First-principles data

| Compound | Symmetry | Case | Theory | Remark | Result |
|---|---|---|---|---|---|
| Li2GaAlO4 | C2221 | Sn substituting for Ga, 1 in 4 | PBE | - | a-axis lattice constant 7.516 Å; b 7.661 Å; lattice constant c 6.416 Å; doped-site bond distance d_avg, averaged over the 4 nearest neighbours 2.089 Å; change in average atomic volume 3.402 % |
| rhombohedral trinickel disulphide(0001) slab | R32 | 9.3 Å film | r²SCAN+rVV10 | - | work function φ 5.38 eV |
| tetragonal Ga2NP | P-4m2 | O dopant on a N site, 1 in 8 | PBE | - | energy of substitution -1.95 eV |
| GaAs | - | (110) film, about 10 Å thick, with Sb for the outermost As | PBE | - | E_vac − E_CBM 4.11 eV |
| FeB-type titanium monosilicide(001) slab | Pnma | 5.0 Å film | PBE | - | electronic DOS in a window of about ±0.2 eV centered on the Fermi energy 1.255 states/eV per atom |
| triclinic Al3P2As | P1 | Ge dopant on an As site (site 1 of 2), 1 in 4 | RPBE | doubtful: it includes the strain energy of another functional's geometry | energy of substitution 1.93 eV |
| rhombohedral Co4Ag3Pd | R-3m | - | EAM (force field) | - | bulk modulus B 167 GPa |
| CsRb3K2Br6 | Cmmm | - | SevenNet-l3i5 (machine-learned potential) | - | bulk modulus B 14 GPa |